First-principles data

Q: What does MACE-MPA-0 (machine-learned potential) give for a substitutional N impurity at the O site (next to 1 Ru) in layered perovskite Sr2RuO4 (space group I4/mmm, tetragonal) (1 in 20)?
A: The substitution energy E_sub is 3.87 eV.

Task: estimate the PET-OMAD-S (machine-learned potential) result for a substitutional La impurity at the Y site (next to 2 Al, 10 Y and 1 Zn) in Y8ZnAl2 (space group P-1, triclinic) (1 in 24).
Answer: substitution energy E_sub 0.17 eV

Task: estimate the r2SCAN+rVV10 result for a substitutional Pb impurity at the Bi site in Pd3Bi2MnO8 (space group P-1, triclinic) (1 in 4) (remark: doubtful: it includes the strain energy of another functional's geometry).
Answer: substitution energy E_sub -0.16 eV

Task: estimate the GGA-PBEsol result for a substitutional Cs impurity at the K site (site 1 of 2) in K2BaSnI6 (space group R3, rhombohedral) (1 in 6).
Answer: substitution energy E_sub -0.19 eV

Q: What does PET-OMat-S (machine-learned potential) give for a substitutional Au impurity at the Pt site (next to 8 Pt and 4 Zn) in Pt5Pd2Zn (space group I4/mmm, tetragonal) (1 in 25)?
A: The substitution energy E_sub is 0.47 eV.

Task: estimate the GGA-PBEsol result for a substitutional Li impurity at the Hg site in stannite Cu2HgSnS4 (1 in 4).
Answer: substitution energy E_sub -1.80 eV

Task: estimate the rev-vdW-DF2 result for a substitutional Sn impurity at the As site (9-fold site) in SrRh6As4 (space group P-6m2, hexagonal) (1 in 12) (remark: doubtful: it includes the strain energy of another functional's geometry).
Answer: substitution energy E_sub 0.91 eV

Task: estimate the PET-OMat-S+D3(BJ) (machine-learned potential) result for Sn substituting for Cu in CuC2N3 (space group Cmcm) (1 in 6).
Answer: substitution energy E_sub 0.83 eV

Task: estimate the GGA-PBEsol result for a substitutional Cu impurity at the Co site in Nb2Cr3Co (space group R-3m, rhombohedral) (1 in 4).
Answer: substitution energy E_sub 0.50 eV

Task: estimate the r2SCAN+rVV10 result for a substitutional Mn impurity at the Cu site (site 1 of 4) in PdAu2Cu4Sn5 (space group P3m1, trigonal) (1 in 12) (remark: doubtful: it includes the strain energy of another functional's geometry).
Answer: substitution energy E_sub -0.04 eV

Q: What does PET-MAD-S 1.6 (machine-learned potential) give for a substitutional Cu impurity at the Rh site in ZrRh3B (space group Pm-3m, cubic) (1 in 24)?
A: The substitution energy E_sub is 1.29 eV.

Q: What does PET-OMat-S (machine-learned potential) give for a substitutional Ir impurity at the Pt site in PtN2 (space group Pa-3, cubic) (1 in 8)?
A: The substitution energy E_sub is -0.14 eV.

Task: estimate the rVV10 result for a substitutional Sn impurity at the Bi site in BiSb5Te9 (space group P3m1, trigonal) (1 in 4).
Answer: substitution energy E_sub 0.07 eV

Task: estimate the rVV10 result for Pd substituting for Se (site 1 of 2) in epsilon-InSe (space group P-6m2) (1 in 16).
Answer: substitution energy E_sub 1.31 eV

Task: estimate the PET-OMat-S (machine-learned potential) result for a substitutional Ru impurity at the Pt site (site 2 of 4) in TiPt4Ni3Si8 (space group Pm, monoclinic) (1 in 8).
Answer: substitution energy E_sub 0.20 eV

Q: What does BEEF-vdW give for a substitutional Tl impurity at the Pb site in CsPbCl2Br (space group Cmmm, orthorhombic) (1 in 6)?
A: The substitution energy E_sub is 1.39 eV.